{"compound": "one additional H atom incorporated in an amorphous Ru80P20 matrix", "system": "mean over cells", "method": "r2SCAN on a learned potential's geometries", "remark": "a learned potential made the glass; too high, as those sites weren't relaxed in DFT", "median energy of its other sites above the most stable [eV]": 0.53}